crystal & symmetry & system & method & remark & result \\
\hline
Sr$_{4}$Si$_{3}$GeF$_{4}$ & Pm, No. 6 & - & PET-MAD-S 1.6+D3(BJ) (machine-learned potential) & - & volume 19.9 Å^3/atom \\
Y4CoAg & C2/c & (001) surface, 11.6 Å film & HISS & - & calculated E$_{gap}$ 0.00 eV \\
CuAu3Ag2In4Sn2 & Fmm2 & - & hybrid DFT (HSE06) & - & density of states within about 0.4 eV of the Fermi energy 0.307 states/eV per atom; mixing energy relative to Au$_{2}$AgIn$_{2}$Sn and Cu$_{2}$AgIn$_{2}$Sn in the P$\bar{4}$m2 structure 0.902 meV/atom \\
Sb4Te3 & R-3m & Ta substituting for Sb (6-fold site), 1 in 16 & DFT (LDA) & doubtful: the moment doesn't fit the electron count, so bands are partly filled on this k-mesh & net spin magnetization integrated over the cell 1.341 μ_B; maximum atom-resolved spin moment 0.627 μ_B \\
TaMo2ReSe8 & Pmm2 & Sb substituting for Mo (site 2 of 2), 1 in 4 & v2-sregTM & - & density of states within about 0.4 eV of the Fermi energy 0.363 states/eV per atom; degree of spin polarisation around E$_{F}$ -0.83 %; net spin magnetization integrated over the cell 0.146 μ_B; maximum atom-resolved spin moment 0.065 μ_B \\
SnGe$_{3}$SeTe$_{3}$ & Cm, No. 8 & Bi substituting for Ge (BiGe) (site 3 of 3), 1-in-18 replacement & DFT-PBEsol & doubtful & substitution energy 0.25 eV \\
Ag$_{2}$B$_{2}$TeSe$_{3}$ & P1, No. 1 & - & M08-HX & - & calculated E$_{gap}$ 4.23 eV \\
Hf$_{2}$Zr$_{2}$TaS$_{10}$ & P$\bar{3}$m1, No. 164 & neutral O in an interstitial position (O$_{i}$), 45-atom supercell, referenced to the pure elements & MACE-MPA-0 (machine-learned potential) & doubtful: it includes the strain energy of another functional's geometry & energy of formation -1.03 eV \\